Calculated properties

Compound  Space group  Theory  Calculated onset above band gap [eV]  Onset of direct absorption at 10 per μm [eV]  Direct absorption at 589 nm [per μm]  Efficiency of an ideal solar cell 0.5 μm thick by direct absorption [%]
Ca4BiAsI2  P2/m  r²SCAN+rVV10 shifted to the HSE06 gap  0.45  2.57  1.5  21.9
RbK2TiCl6  P1  r²SCAN+U+rVV10 shifted to the HSE06 gap  1.88  4.90  0.00  1.0